Computed values

DFT (PBEsol) gives TiSi (Cmmm) a unit-cell parameter a of 3.631 Å, a b-axis length of 4.101 Å, a c lattice constant of 3.787 Å, a crystallographic density Dx of 4.474 g/cc, an average distance from each atom to its closest neighbor of 2.623 Å and a shortest center-to-vertex distance in the Ti coordination polyhedron of 2.623 Å. In the lab, TiSi (orthorhombic, Pnma) shows a density of 4.34 g/cm³ (printed as specific gravity). r2SCAN meta-GGA predicts that ordered Sn0.25Si0.25Ge0.5 (Pmm2, No. 25) (remark: doubtful: it includes the strain energy of another functional's geometry) has an E_form of 0.43 eV atom⁻¹. PET-MAD-S 1.6 (machine-learned potential) predicts that SnTiSrBaO6 (Pmmm, No. 47) has a volume per atom of 13.1 Å³ per atom. PBE+U gives rutile CoF2 (-2.4% equibiaxial strain in (001)) a net magnetization of 0.00 μ_B/atom.